When the complex formed by interstitial lithium and the vacancy in diamond cubic Si [Fd-3m] (total magnetic moment 2 μB for q = +1 and 3 μB for q = 0) is calculated with r2SCAN (remark: the spin is unsure; from an extrapolated curve; such barriers missed their lab check, and real ones can be far lower), the Marcus capture barrier (hole capture at charge 0) is 0.03 eV.

We ran HSE06 on Hg on Si's site in 4H-SiC [P63mc] (on the hexagonal site of Si, net spin 2 μB at charge 0 and 1 μB at charge -1) (remark: the carrier changes its orbital on the way; such barriers missed their lab check, and real ones can be far lower) and found that its Marcus capture barrier (hole capture at charge -1) is 0.53 eV.

We ran HSE06 on chromium incorporated on the hafnium sublattice in baddeleyite-type HfO<sub>2</sub> (total magnetic moment 2 μB for q = +2 and 1 μB for q = +1) (remark: the same atoms are lower as another defect; the host also self-traps holes; from an extrapolated curve; such barriers missed their lab check, and real ones can be far lower) and found that its Marcus capture barrier (hole capture at charge +1) is 0.13 eV.

We ran HISS on Si on N's site in wurtzite GaN [P63mc] (net spin 1 μB at charge +2 and 2 μB at charge +1, in a metastable form at charge +2) (remark: one charge is never the lowest (negative U); the same atoms are lower as another defect; the carrier changes its orbital on the way; such barriers missed their lab check, and real ones can be far lower) and found that its Marcus capture barrier (hole capture at charge +1) is 0.00 eV.